At the rev-vdW-DF2 level, the reaction TiBr4(g) + 7/3 Al(CH3)2Cl(g) + 7/2 H2(g) → TiAl(s) + 4/3 AlBr3(g) + 14/3 CH4(g) + 7/3 HCl(g) (remark: this method missed its lab check, putting depositions too far uphill) shows a reaction energy without zero-point or thermal corrections of -0.27 eV, a reaction free energy at 200 °C with each gas at 1 bar of -0.31 eV, a reaction free energy at 300 °C with each gas at 1 bar of -0.40 eV and a reaction free energy at 400 °C with each gas at 1 bar of -0.46 eV. At the r2SCAN+rVV10 level, tetrakis(dimethylamido)hafnium adsorbed on a full inhibitor layer of methoxytrimethylsilane (bound by SiMe3(OMe) + H* → SiC3H9* + CH4O; 2.5 per nm²), less one molecule per cell, on amorphous HfO₂ with 6.7 OH/nm² (in-plane cell area 1.19 nm²) (remark: not checked against measurements; one patch of a glass that a learned potential made) shows an energy of molecular adsorption, with negative values meaning bound of -1.01 eV. At the LAK on r2SCAN geometries level, an O atom (bonded to 3 In; 3.11 Å from the defect) at an O vacancy holding two H (charge 0; as two H on metals; the missing O was bonded to 2 In and 1 Ga; nearest metals Ga at 1.9 Å, In at 2.1 Å, In at 2.2 Å, Ga at 3.6 Å and In at 3.7 Å) in amorphous In-Ga mixed oxide with a molar In-to-Ga ratio of 1:1 (remark: such values missed their lab check; a learned potential made the glass) shows a C_Q(¹⁷O) of 5.49 MHz. According to r2SCAN, Ni2B [I4/mcm] (remark: not checked against measurements) has an electron-phonon mass enhancement parameter λ of 0.206, a transport electron-phonon coupling constant λtr along a of 0.208, a λtr along the c axis of 0.200 and an ω_log of 28.2 meV. According to LAK on r2SCAN geometries, a Ga atom (bonded to 4 O; 3.25 Å from the defect) at an O vacancy (charge +2; the missing O was bonded to 1 In, 1 Ga and 2 Zn; nearest metals Zn at 1.8 Å, Zn at 1.8 Å, Ga at 2.7 Å, In at 3.0 Å and Zn at 3.0 Å) in amorphous InGaZnO4 (cooled at 3 K/ps) (remark: such values missed their lab check; a learned potential made the glass; includes a lasting rearrangement of the glass; the sign means little, as η is near 1) has a nuclear quadrupole coupling constant C_Q of ⁷¹Ga of 5.9 MHz. According to r2SCAN+rVV10, NF3 adsorbed on fluorinated rutile TiO2(110), with 5.2 terminal F and 5.2 bridging F per nm² (coverage 0.87 per nm², intact) (remark: the surface is metastable, as it has a lower form) has an E_def,surf of 0.00 eV, an adsorbate strain energy (distortion/interaction analysis) of 0.00 eV, an interaction term of the adsorption energy, with adsorbate and surface in their deformed geometries of -0.22 eV, an Ec^nl contribution to E_ads of -0.15 eV, an adsorption-induced change in zero-point energy of 0.01 eV and a highest harmonic ν̃ of the adsorbate of 1043 cm^-1. At the PBE0-D3(BJ)//ωB97X-D3(BJ) level, the gas-phase EI fragmentation InCl₂(OH) + e⁻ → [InCl(OH)]⁺ + Cl + 2e⁻ (remark: not checked against measurements) shows a 0 K thermochemical threshold energy of 11.58 eV. At the CCSD(T)//ωB97X-D3(BJ) level, gaseous GaMe3(AsH3) (name: (arsine)trimethylgallium) (remark: not checked against measurements; the ion is at best metastable) shows an anion VDE of 1.39 eV. According to LAK on r2SCAN geometries, an O atom (bonded to 1 In and 3 Zn; 3.13 Å from the defect) at an O vacancy (charge 0; the missing O was bonded to 1 In and 3 Zn; nearest metals In at 1.7 Å, Zn at 1.7 Å, Zn at 1.7 Å, Zn at 2.6 Å and Zn at 3.3 Å) in amorphous In-Zn oxide (In:Zn = 1:1) (remark: such values missed their lab check; a learned potential made the glass) has a C_Q(¹⁷O) of -1.40 MHz. At the PBEsol ΔSCF on r2SCAN geometries level, a complex of C on the O site and H at an interstitial site in cubic In₂O₃ (charge +1, atom: In with 1 C at 2.09 Å and 5 O at 2.11 to 2.57 Å, 2.1 Å from the defect) (remark: such values missed their lab check, which had only other elements) shows an In 3d binding energy shift with respect to the corresponding site in the pristine bulk of 0.05 eV and a ΔEB(In 3d) relative to the perfect-crystal In site average of 0.06 eV. According to PBEsol on r2SCAN+rVV10 geometries, anatase TiO₂:Be,Ta (1 Be and 2 Ta at Ti sites, 16-formula-unit cell) (stress-free P1 structure, lowest-energy arrangement identified, parent anatase axes, a ≤ b) (remark: this method missed its lab check) has a high-frequency dielectric constant along a of 6.44, an ε∞ along b of 6.38 and a high-frequency dielectric constant along c of 5.89. At the r2SCAN-D4/SMD//B3LYP-D4 level, the aqueous-phase scission of the Si–Si bond in SiH₃-SiH₃ (a molecular model of silicon) by HF (with 3 extra explicit water molecules and 1 M etchant, via an associative route) (remark: this method missed its lab check; the change with temperature is unreliable) shows a lg(k/s⁻¹) per bond from Eyring theory at 80 °C and c(etchant) = 1 mol/L of -3.8. According to HSE06-D3(BJ)//r2SCAN+rVV10, the etch step (*Si)GeCl3 + H2O(g) → *SiH + GeCl3(OH)(g) (H2O breaking the last Ge-Si back bond) on (111)-oriented silicon in which every top surface atom carries one H atom (A_cell = 1.15 nm²) (remark: its k-points omit Γ, so the gap may be too wide) has a lowest unoccupied eigenvalue of the reacted slab, referenced to the vacuum level, with no gas-phase products present of -3.42 eV. At the scalar-relativistic r2SCAN level, an isolated pair of neutral Rh and Re atoms (lowest electronic state found, spin-unrestricted) shows a Nα − Nβ at R = 1.6 Å of 2 and a Nα − Nβ at R = 1.8 Å of 4. At the optB88-vdW//rev-vdW-DF2 level, the reaction AlH2(Cp)* → AlH2* + (Cp)* on Al/Ir-terminated IrAl(110) (remark: the same calculation in rev-vdW-DF2 missed its lab check; the barrier may be far too high, as the path may not begin at the reactant's lowest pose) shows a saddle-point energy with respect to the gaseous reactant of -2.21 eV. At the r2SCAN+rVV10 level, layered hexagonal (held flat) AlN with Er on 4.17% of the cation sites (stress-free, one quasi-random Al46Er2N48 cell) shows a volume per cation of 19.95 Å³ and a ratio of lattice constants c/a of 1.262.